Computed values

r2SCAN+U+rVV10 run on RbBiNiCl6 (space group P312) finished: V_zz(Cl) = -9.17 ×10²¹ V/m², EFG asymmetry parameter η at the Cl site = 0.52, unsigned quadrupole coupling constant (QCC) of Cl = 18.1 MHz, highest-frequency Cl NQR line = 9.45 MHz
r2SCAN run on NbFe3Al2 (space group C2/m) finished: V_zz(Nb) = 1.01 ×10²¹ V/m², EFG asymmetry parameter η at the Nb site = 1, unsigned quadrupole coupling constant (QCC) of Nb = 7.81 MHz, highest-frequency Nb NQR line = 1.19 MHz